First-principles data

HCO adsorbed on Ru(0001) precovered with 1.3 cod per nm² (1.59 nm² cell, cod: 1,5-cyclooctadiene) was studied in optB88-vdW//rev-vdW-DF2 (remark: the same calculation in rev-vdW-DF2 missed its lab check on clean surfaces; an adsorbed state may be short-lived; the clean surface's cell may differ in width), where its E_ads − E_ads(clean surface), positive if weaker equals -0.04 eV.